Simulation summary

a-InGaZnO4 with surface OH (rearranged structure) after OH → Br exchange at 3.4 sites/nm², surface unit cell of 1.16 nm²
functional: r2SCAN+rVV10
remark: a rebuilt layer, which a real surface needn't reach; from a provisional projection; one patch of a glass that a learned potential made
mean Br-Ga ICOHP (added Br bonded to 1 Ga): -6.78 eV
mean Br-Ga bond order ICOBI (added Br bonded to 1 Ga): 0.94